Simulation summary

According to r2SCAN+rVV10, a vacuum-separated ZrO2 (011) slab containing 8 cation planes and constructed from the non-centrosymmetric orthorhombic structure (space group Pca2_1) (polar axis c, with 3 × (O replaced by NH) on each face per 38 Å² cell) (remark: not checked against measurements; the bare film is only metastable; sensitive to the arrangement of H) has an ionization energy shift with respect to the bare film (referenced to the bulk band edge, average of both faces) of -0.89 eV.